{"compound": "Y2Hf2Sn2N", "space_group": "I4/mmm", "method": "r2SCAN meta-GGA", "Y 4d projected DOS at the Fermi level (states/eV per Y atom)": 1.19, "Hf 5d projected DOS at the Fermi level (states/eV per Hf atom)": 0.82, "Sn 5s projected DOS at the Fermi level (states/eV per Sn atom)": 0.008, "Sn 5p projected DOS at the Fermi level (states/eV per Sn atom)": 0.25, "N 2p projected DOS at the Fermi level (states/eV per N atom)": 0.10}
{"compound": "Ti4WZn3", "space_group": "P4/mmm, no. 123", "method": "r2SCAN meta-GGA", "logarithmic volume derivative of the magnetic moment": 2.49, "K [GPa]": 130}
{"compound": "Ti5IrZn2", "space_group": "I4/mmm", "method": "r2SCAN meta-GGA", "magnetization M [μ_B/atom]": 0.00}
{"compound": "Na3InS3", "space_group": "C2/c, no. 15", "method": "r²SCAN with spin–orbit coupling", "hole-band spin splitting [meV]": 0.00, "spin-splitting parameter α of the valence band [eV Å]": 0.00, "conduction-band spin splitting [meV]": 0.00, "conduction-band spin-splitting constant α [eV Å]": 0.00}
{"compound": "SbTe3", "space_group": "P4/mmm", "system": "121Sb Mössbauer spectrum", "method": "r²SCAN+rVV10", "Sb IS vs. InSb [mm/s]": -4.58, "Sb quadrupole coupling constant [mm/s]": 0.20}
{"compound": "Mo2Ni5Ir2", "space_group": "P-1, no. 2", "method": "r2SCAN meta-GGA", "number of electrons in occupied 4d states per Mo atom": 5.3, "EF-referenced center of mass of the occupied Mo 4d partial DOS [eV]": -3.33, "number of electrons in occupied 3d states per Ni atom": 8.8, "EF-referenced center of mass of the occupied Ni 3d partial DOS [eV]": -2.03, "number of electrons in occupied 5d states per Ir atom": 7.9, "EF-referenced center of mass of the occupied Ir 5d partial DOS [eV]": -3.81}
{"compound": "LaCu3Ni4O12", "space_group": "Im-3, no. 204", "method": "r²SCAN+U", "main component Vzz of the EFG tensor at La [×10²¹ V/m²]": 0.00, "main component Vzz of the EFG tensor at Cu [×10²¹ V/m²]": -12.9, "asymmetry parameter η of the Cu EFG tensor": 0.15, "magnitude of the Cu quadrupole coupling constant [MHz]": 68.7, "Cu NQR frequency ν_NQR (highest line) [MHz]": 34.5, "main component Vzz of the EFG tensor at Ni [×10²¹ V/m²]": -1.33}
{"compound": "BaAg4Al4", "space_group": "P42/nmc", "method": "r2SCAN meta-GGA", "NN Ag–Al separation [Å]": 2.63, "NN Ba–Ag separation [Å]": 3.35}